First-principles data

We ran DFT (r2SCAN) on H at the Mo Σ3 (112) symmetric tilt GB with [1-10] tilt axis (bcc) (ground-state solute position, one solute per 0.73 nm² of boundary) and found that its shortest H-Mo distance from the solute is 1.96 Å, its Bader charge of the H solute is -0.49 e and its Voronoi volume of the H solute is 8.9 Å³.